gaseous V(OH), name: hydroxovanadium; r2SCAN-D4//ωB97X-D3(BJ) (remark: not checked against measurements); vertical ionization energy: 7.10 eV; adiabatic ionisation energy: 6.95 eV; EA_v: 0.49 eV; adiabatic electron affinity EA_ad: 0.51 eV; first VDE of the corresponding monoanion: 0.54 eV
single W adatom on the W_0.75Sn_0.25 surface alloy on W(110) (alloyed in the top layer only); transition-state theory on r2SCAN+rVV10 (remark: not checked against measurements; the added element's arrangement is assumed; the prefactor is assumed, and may be tenfold off); kex per path, adatom ↔ surface atom (T = 25 °C): 1.7e-22 s⁻¹; kex per path, adatom ↔ surface atom (T = 100 °C): 1.2e-15 s⁻¹; kex per path, adatom ↔ surface atom (T = 250 °C): 7.9e-08 s⁻¹; kex per path, adatom ↔ surface atom (T = 400 °C): 0.0017 s⁻¹
Mo(CO)5* on a-TiO2 (4.1 OH/nm², formed via Mo(CO)6 → Mo(CO)5* + CO), H2 adsorbed, 10 Pa gas pressure, 1.46 nm² cell; transition-state theory on optB88-vdW//r2SCAN+rVV10 (remark: not checked against measurements; one patch of a glass that a learned potential made); common logarithm of the fraction of sites occupied by the intact molecule at equilibrium at 250 °C, disregarding reactions: -7.3
GaP, Ru_Ga, total magnetic moment 1 μB for q = 0 and 2 μB for q = -1; DD-r2SCAN + one-dimensional multiphonon theory with HSE06 coupling (remark: the spin is unsure; from an extrapolated curve; other routes probably dominate; such values missed their lab check badly, and real capture can be far faster); σn(T = 300 K) for direct multiphonon capture of an electron at a defect of charge 0: 2.3e-24 cm²
beta-Si3N4, B_N, 2c Wyckoff site, 3 Si neighbors, mean distance 1.73 Å; DD-RSH-CAM; ZPL (h⁺ capture at q = -1): 4.33 eV; reorganisation energy λ for hole capture by a centre of charge -1: 0.99 eV; mean phonon energy of the q → q + 1 hole-capture transition with q = -1: 74 meV; lower limit of the Huang-Rhys parameter for hole capture at q = -1: 13.3; classical activation barrier to radiationless hole capture at a centre of charge -1: 2.83 eV; free-to-bound emission peak (radiative hole capture, initial q = -1): 3.34 eV
bare NiSi(010), in the setting Pnma, whose b is the shortest axis, surface Ni atom (bonded to 4 Si, and to Cl of the adsorbate; 0.2 Å above the adsorbate-free surface's top heavy atom) beside intact adsorbed AlCl3, coverage 0.89 per nm²; r2SCAN ΔSCF on r2SCAN+rVV10 geometries (remark: its lab check passed, but had no case like this; the thin slab distorts; the surface is metastable, as it has a lower form; its calibration, in a metal, may not carry over); Ni 2p3/2 BE (vs. EF, one-point calibration to experiment): 852.90 eV
amorphous indium gallium zinc oxide with an atomic ratio of In:Ga:Zn = 3:1:2, H atom (neighbours In at 1.96 Å (which has 5 O), In at 2.00 Å (5 O); nearest O at 2.73 and 2.89 Å) at an O vacancy holding one H (charge -1; as H on metal; the missing O was bonded to 3 In; nearest metals In at 1.5 Å, In at 2.2 Å, Ga at 2.5 Å, In at 2.7 Å and In at 3.5 Å); HSE06 on r2SCAN geometries (remark: such values missed their lab check, which had only other elements; a learned potential made the glass; it may ionize in a larger cell; metals trap two of the electrons, and in HSE06 such forms are almost never as stable as charge +1; includes a lasting rearrangement of the glass); ²H quadrupole coupling constant C_Q: 0.054 MHz; EFG asymmetry parameter η: 0.12
gas-phase reaction Ru(EtCp)Et(CO)2 + NH3 → Ru(EtCp)(NH2)(CO)2 + C2H6; r2SCAN-D4//PBE0-D3(BJ) (remark: not checked against measurements; the barrier from the reactants' complex may be much higher); single-step enthalpy of the transition state relative to separated reactants at 298 K: 204.8 kJ/mol
gaseous PO, name: phosphorus monoxide; ωB97M-V//ωB97X-D3(BJ) (remark: not checked against measurements); vertical ionization energy: 8.40 eV; adiabatic ionisation energy: 8.30 eV; EA_v: 0.94 eV; adiabatic electron affinity EA_ad: 1.05 eV; first VDE of the corresponding monoanion: 1.15 eV
gas-phase negative ion formation via e⁻ + SiOF(OH) → SiO(OH) + F⁻; ωB97M-V//ωB97X-D3(BJ) (remark: not checked against measurements); 0 K thermochemical limit for the reaction: 2.97 eV
Si(100)-(2×1), with one H on each dimer atom, etch step (*Si)2(*SiH)SiH + H2(g) → (*Si)2SiH2 + *SiH2 (H2 breaking the Si-Si dimer bond), 1.18 nm² cell; r2SCAN+rVV10; Si-H distance at the transition state (a bond that the reaction forms, shorter of two): 1.79 Å; Si-H distance at the transition state (a bond that the reaction forms, longer of two): 2.25 Å; H-H distance at the transition state, a bond that the reaction breaks: 0.87 Å; Si-Si distance at the transition state, a bond that the reaction breaks: 3.15 Å; lower bound on the magnitude of the transition-state imaginary frequency: 997 cm-1
one Pd atom on free-standing monolayer 1H-MoTe2 with one Mo vacancy, where it lands, in a periodic sheet of 62 atoms; HSE06+rVV10 on r2SCAN+rVV10 geometries; highest occupied level relative to vacuum on the atom side: -5.04 eV; E_LUMO vs. vacuum level on the side with the atom: -4.33 eV
reaction Mo((CH3)3CN)2Cl2* + H* → Mo((CH3)3CN)2Cl* + HCl* on Mo(110); harmonic transition-state theory on optB88-vdW//rev-vdW-DF2 (remark: the same calculation in rev-vdW-DF2 missed its lab check on barriers; probably too high; only an estimate, as no saddle converged); 200 °C forward rate constant per site at unit coverages, log10(k/s⁻¹): -11.2; 300 °C forward rate constant per site at unit coverages, log10(k/s⁻¹): -6.8; 400 °C forward rate constant per site at unit coverages, log10(k/s⁻¹): -3.7; log10(k_rev/s⁻¹) at 300 °C, per site at unit coverages: 12.0
Lu2ReC2 in Pnma, relaxed using the r2SCAN functional, b the shortest axis and c the longest; GGA-PBEsol; vF (Fermi-surface average): 3.72 ×10⁵ m/s
LuNi4B in P6/mmm, relaxed using the r2SCAN functional; HSE06 hybrid DFT; (ρ₀λ)_a, constant mean free path: 25.5 ×10⁻¹⁶ Ω m²; product of bulk resistivity and electron mean free path for current along c, with constant mean free path: 9.38 ×10⁻¹⁶ Ω m²; resistivity scaling figure of merit ρλ (constant-λ approximation, from orientation-averaged σ): 16.2 ×10⁻¹⁶ Ω m²
ferroelectric orthorhombic HfO2, Ar_i; r2SCAN with HSE06 band edges (remark: the carriers may be the host's own; a lower state may be missing); minimum stable charge q_min: -2 e
zinc-blende SiGe in F-43m, Fe_i, an ordered alloy, charge +1, spin 3/2, about C3v symmetry, nucleus: Ge with 4 Si at 2.40 to 2.47 Å and 1 Fe at 2.78 Å, 2.78 Å from the atom with the most spin, mean of 3 alike; DD-PBE0 on HSE06 geometries; spin-up minus spin-down electron count in the atom's Voronoi cell: 0.021 electrons
amorphous In-Ga oxide (In:Ga = 1:2), In atom (bonded to 6 O; 3.66 Å from the defect) at an O vacancy holding one H (charge +1; as H on metal; the missing O was bonded to 2 In and 1 Ga; nearest metals Ga at 1.9 Å, In at 2.2 Å, In at 2.4 Å, Ga at 3.0 Å and Ga at 3.4 Å); LAK on r2SCAN geometries (remark: such values missed their lab check, which had only other elements; a learned potential made the glass; the sign means little, as η is near 1); C_Q (e²qQ/h) of ¹¹⁵In: 129 MHz
amorphous SiO2 surface bearing 4.1 OH groups per nm², MoO2Cl2 adsorbed on a full inhibitor layer of tris(dimethylamino)(methyl)silane (bound by SiMe(NMe2)3 + H* → SiC5H15N2* + C2H7N; 1.4 per nm²), supercell area of 1.45 nm²; HSE06-D3(BJ)//r2SCAN+rVV10 (remark: not checked against measurements; one patch of a glass that a learned potential made; the slab has a lower form); molecular adsorption energy (negative if bound): -0.71 eV
*CH4 → *CH3 + *H on CoSi2(111) (Si-terminated); optB88-vdW//rev-vdW-DF2 (remark: not checked against measurements); energy of reaction with all species adsorbed separately: -0.06 eV
NiAl in Pm-3m, uniaxial strain εzz, z ⊥ (100), εxx = εyy = εxy = 0; r2SCAN meta-GGA (remark: run without spin, though a magnetic state lies lower at the highest stress; past the first instability in r2SCAN); lowest normal-mode frequency of a small supercell at tensile strain ε = 21% (centre-of-mass translations omitted, negative for an unstable mode): -0.88 THz; lowest normal-mode frequency of a small supercell at tensile strain ε = 24% (centre-of-mass translations omitted, negative for an unstable mode): -1.36 THz; lowest normal-mode frequency of a small supercell at tensile strain ε = 27% (centre-of-mass translations omitted, negative for an unstable mode): -1.60 THz; lowest normal-mode frequency of a small supercell at tensile strain ε = 30% (centre-of-mass translations omitted, negative for an unstable mode): -1.71 THz; lowest normal-mode frequency of a small supercell at tensile strain ε = 48% (centre-of-mass translations omitted, negative for an unstable mode): -3.28 THz
bare, unpassivated (110) RuAl, B atom (bonded to 3 H, and to 2 Ru and Al of the surface) of intact adsorbed BH3, θ = 1.00 nm⁻²; r2SCAN ΔSCF on r2SCAN+rVV10 geometries (remark: its lab check passed, but had no case like this; partly dissociated, with a bond stretched by over 18%); B 1s BE (vs. EF, one-point calibration to experiment): 188.84 eV
lone zirconium atom on a free-standing one-layer 1H-MoS2 membrane with one missing S atom in the top face; r2SCAN+rVV10 (remark: not checked against measurements); Ea for penetration of the sheet from above, from the landing site: 5.41 eV; ΔE‡ for upward passage through the sheet, relative to the landing site on the lower face: 2.34 eV
ScSi in Cmcm, off-stoichiometric, +0.2 at.% Sc; RPBE + dilute-defect thermodynamics (remark: the same calculation in r2SCAN missed its lab check on diffusion in compounds); Q_eff (Sc vacancy, ∥ c, 300 °C), formation plus migration: 5.60 eV; Q_eff (Si vacancy, ∥ c, 300 °C), formation plus migration: 0.97 eV; apparent c-axis diffusion activation energy at 300 °C, Sc antisite–vacancy complex mechanism, formation plus migration: 1.74 eV; effective activation energy for divacancy-mediated diffusion along the c axis at 300 °C (formation + migration): 4.41 eV; Q_eff (Sc interstitial, ∥ c, 300 °C), formation plus migration: 4.78 eV; Q_eff (Si interstitial, ∥ c, 300 °C), formation plus migration: 5.88 eV
gaseous ZrCl2(NMe2), name: dichloro(dimethylamido)zirconium; ωB97X-D3(BJ); zero-point energy correction: 2.296 eV
GaN, migration of the Pd interstitial, path: the lowest for long-range travel within one plane, charge +2; HSE06 hybrid DFT (remark: a change of spin could lower the barrier; a rival form or path lies close; the supercell may bias an open shell's anisotropy; not checked against measurements); ∂Em/∂ε_biax in the (001) plane, tensile strain positive: -21 meV/%; lowest (signed) strain coefficient of the migration energy among orientations, under uniaxial tension along [100]: -20 meV/%; maximum strain derivative of the migration barrier over orientations, uniaxial stress along [100] (tensile strain positive): 19 meV/%
La2O3 in non-crystalline form, one H2O molecule, lowest-energy solute site in one amorphous cell, centred 2.51 Å from the nearest atom of the solute-free host, minimum solute–host separation r(H–O) = 1.54 Å; r2SCAN on r2SCAN+rVV10 geometries (remark: not checked against measurements; a learned potential made the glass; for the intact gas, which may also react with the glass); insertion energy (from the gas phase, negative when bound): -0.74 eV
interstitial H in a-InGaZnO4 at a reduced density of 5.24 g/cm³, structure 7, 168 atoms per cell; r2SCAN meta-GGA (remark: a learned potential made the glass; not checked against measurements; the RPA puts such levels lower in energy); conduction band minimum minus the (+1/-1) transition level from the lowest formation energy over sites in each charge state (only the hydride included for -1): -0.91 eV; thermodynamic (+1/-1) level measured downwards from the conduction band minimum, with the site optimized separately for each charge state: -0.35 eV
gas-phase reaction Ag(acac) → Ag + acac, acac: acetylacetonato; CCSD(T)//PBE0-D3(BJ) (remark: not checked against measurements); DH_298 (bond dissociation enthalpy): 233.9 kJ/mol
gaseous C2F4, name: tetrafluoroethylene; r2SCAN-D4//ωB97X-D3(BJ) (remark: this method's mean absolute error is over its lab check's limit); vertical ionization energy: 10.08 eV
reaction Ru(Me-amd)2(CO)2* → Ru(CH3NC(CH3)NCH2)(Me-amd)(CO)2* + H* on Ru(0001), Me-amd: N,N'-dimethylacetamidinate; optB88-vdW//rev-vdW-DF2 (remark: this method puts whole depositions too far uphill); energy of reaction with all species adsorbed separately: -1.51 eV
the gas-phase dissociative ionization e⁻ + BH2(NH2) → BH(NH2)⁺ + H + 2 e⁻; ωB97M-V//ωB97X-D3(BJ) (remark: not checked against measurements); 0 K thermochemical limit for the reaction: 11.34 eV